monoclinic Cd1 In1 Pd10 (space group C2/m) by OFR2 → enthalpy of formation -0.26 eV per atom